Computed values

formula  space group  method  remark  result  measured
BaLu2ZnO5  Imm2  r²SCAN  -  volume 13.4 Å³ per atom  -
Mg₂MnPI₃  Pmm2, #25  r²SCAN  -  energy above competing phases 44 meV/atom  -
RbV₂HTe₂  P4/mmm, #123  r2SCAN+rVV10  -  shear modulus 28.8 GPa  -
monoclinic MnSb₂S₄  C2/m, #12  r2SCAN+rVV10  -  largest atomic moment 4.31 μB; magnetisation 0.00 T; lead of parallel spins over the best other order -15 meV per magnetic atom  -
Ra₂MnSiO₆  P2₁, #4  r2SCAN+U  -  volume 15.5 Å³ per atom  -
K₇Co₈O₁₆  P4mm, #99  r2SCAN+U  the magnetic order is undecided  largest atomic moment 2.65 μB; magnetisation 0.01 T; size of the spin polarisation at Fermi level 8 %  -
CuCrZrSe₄  Cm, #8  r2SCAN+rVV10  -  volume 20.4 Å³ per atom  -
Na₂FeAuAs₂  P-4m2, #115  HSE06  -  calculated band gap 0.44 eV  -
Rb₂UCl₄F₂  C2/m, #12  r2SCAN+U  the magnetic order is undecided  largest atomic moment 1.60 μB; magnetisation 0.09 T; lead of parallel spins over the best other order 0.0 meV per magnetic atom  -
Mn₃O₅(OH)  Cm, #8  r2SCAN+U+rVV10  -  net magnetic moment 0.40 μB per atom  -
TlI-type AgCl  -  PBE  -  formation energy -0.42 eV per atom  AgCl (Fm-3m): formation enthalpy = -127 kJ/mol (298 K)
Cs₂CoO₃  Cmcm, #63  r2SCAN+rVV10  -  net magnetic moment 0.00 μB per atom  -